First-principles data

perovskite cell of 4 SrTiO<sub>3</sub> units with co-substitution of 1 Sr by La and 1 Ti by Al, lowest arrangement found, (111) film at -2% biaxial strain, space group P1, pseudocubic axes a ≤ b ≤ c, single domain at 0 K and fixed strain by LDA (remark: the same calculation in r2SCAN+rVV10 missed its lab check; for one orientation of the dopants; the cell is polar, so this may be a frozen ferroelectric's response; r2SCAN+rVV10 missed a lab check of how strain shifts anatase's soft mode; omits the quantum motion that keeps real SrTiO3 non-polar) => P<sub>ind</sub> normal to the film (E = 1 MV/cm, softer sense) 5.72 μC/cm2, stored energy density at an out-of-plane field of 1 MV/cm in the softer direction 2.87 J/cm³
perovskite SrTiO3 with 3 Ba for Sr in 4 formula units, lowest arrangement found, (111) film at -2% biaxial strain, space group Pm, pseudocubic axes a ≤ b ≤ c, single domain at 0 K and fixed strain by LDA (remark: the same calculation in r2SCAN+rVV10 missed its lab check; functionals disagree on how polar it is; for one orientation of the dopants; seems to include a switch that may be irreversible; the cell is polar, so this may be a frozen ferroelectric's response; r2SCAN+rVV10 missed a lab check of how strain shifts anatase's soft mode; omits the quantum motion that keeps real SrTiO3 non-polar) => P<sub>ind</sub> normal to the film (E = 1 MV/cm, softer sense) 40.94 μC/cm2, stored energy density at an out-of-plane field of 1 MV/cm in the softer direction 5.02 J/cm³
perovskite-type BaTiO<sub>3</sub>, (001) film clamped to the lattice of SrVO3, space group P4mm, pseudocubic axes a ≤ b, single domain at 0 K and fixed strain by LDA (remark: the same calculation in r2SCAN+rVV10 missed its lab check; the cell is polar, so this may be a frozen ferroelectric's response; r2SCAN+rVV10 missed a lab check of how strain shifts anatase's soft mode) => P<sub>ind</sub> normal to the film (E = 1 MV/cm, softer sense) 1.52 μC/cm2, stored energy density at an out-of-plane field of 1 MV/cm in the softer direction 0.76 J/cm³
Y-substituted rutile TiO<sub>2</sub> (8-f.u. supercell, 2 Y_Ti, 1 oxygen vacancy), lowest-energy config. found, (110) film strained to match MoO<sub>2</sub>, s.g. P1, ideal rutile axes a ≤ b, monodomain, 0 K, const. strain by r2SCAN+rVV10 with PBEsol's Born charges and ε∞ (remark: this method missed its lab check; the rutile cell is partly reconstructed; functionals give different space groups; for one orientation of the dopants; r2SCAN+rVV10 missed a lab check of how strain shifts anatase's soft mode; undoped rutile TiO2 comes out much too soft) => P<sub>ind</sub> normal to the film (E = 1 MV/cm, softer sense) 1.04 μC/cm2, stored energy density at an out-of-plane field of 1 MV/cm in the softer direction 0.52 J/cm³
TiO<sub>2</sub> in the rutile structure with Al on 1 of the Ti sites and F on 1 of the O sites in 8 formula units, lowest-energy configuration found, (001) film under -2% biaxial strain, space group Cm, ideal rutile axes with a ≤ b, single domain at 0 K and constant strain by PBEsol (remark: the same calculation in r2SCAN+rVV10 missed its lab check; r2SCAN+rVV10 missed a lab check of how strain shifts anatase's soft mode; undoped rutile TiO2 comes out much too soft) => P<sub>ind</sub> normal to the film (E = 1 MV/cm, softer sense) 11.28 μC/cm2, stored energy density at an out-of-plane field of 1 MV/cm in the softer direction 5.50 J/cm³
perovskite SrTiO3, (001) film at -2% biaxial strain, space group I4cm, pseudocubic axes a ≤ b, single domain at 0 K and fixed strain by r2SCAN+rVV10 with PBEsol's Born charges and ε∞ (remark: this method missed its lab check; the cell is polar, so this may be a frozen ferroelectric's response; r2SCAN+rVV10 missed a lab check of how strain shifts anatase's soft mode; omits the quantum motion that keeps real SrTiO3 non-polar) => P<sub>ind</sub> normal to the film (E = 1 MV/cm, softer sense) 6.79 μC/cm2, stored energy density at an out-of-plane field of 1 MV/cm in the softer direction 3.84 J/cm³
Al-substituted rutile TiO<sub>2</sub> (8-f.u. supercell, 2 Al_Ti, 1 oxygen vacancy), lowest-energy configuration found, (001) film under 0% biaxial strain, space group Cm, ideal rutile axes with a ≤ b, single domain at 0 K and constant strain by r2SCAN+rVV10 with PBEsol's Born charges and ε∞ (remark: this method missed its lab check; r2SCAN+rVV10 missed a lab check of how strain shifts anatase's soft mode; undoped rutile TiO2 comes out much too soft) => P<sub>ind</sub> normal to the film (E = 1 MV/cm, softer sense) 6.01 μC/cm2, stored energy density at an out-of-plane field of 1 MV/cm in the softer direction 2.99 J/cm³
perovskite SrTiO<sub>3</sub>:Ba (1 Ba_Sr per 4 f.u.), (111) film at +2% biaxial strain, space group Pm, pseudocubic axes a ≤ b ≤ c, single domain at 0 K and fixed strain by r2SCAN+rVV10 with PBEsol's Born charges and ε∞ (remark: this method missed its lab check; for one orientation of the dopants; the cell is polar, so this may be a frozen ferroelectric's response; r2SCAN+rVV10 missed a lab check of how strain shifts anatase's soft mode; omits the quantum motion that keeps real SrTiO3 non-polar) => P<sub>ind</sub> normal to the film (E = 1 MV/cm, softer sense) 6.42 μC/cm2, stored energy density at an out-of-plane field of 1 MV/cm in the softer direction 3.31 J/cm³